* CuAl$_{3}$As$_{2}$Se$_{2}$ [P-4m2, No. 115]: r2SCAN average volume per atom 22.2 Å³ per atom
* manganese cobalt silicide Mn$_{3}$CoSi$_{4}$ [R3, No. 146]: r2SCAN average volume per atom 11.5 Å³ per atom